{"compound": "Ni-Sn compound NiSn₄", "space_group": "Ccce, No. 68", "method": "r2SCAN", "remark": "metallic, and in good metals electrons carry most of the heat", "B/G ratio": 2.22, "longitudinal wave velocity [km/s]": 3.53, "S-wave velocity V_S [km/s]": 1.88, "Debye-averaged speed of sound [km/s]": 2.10, "θ_D [K]": 220, "κ_L,min [W m⁻¹ K⁻¹]": 0.50}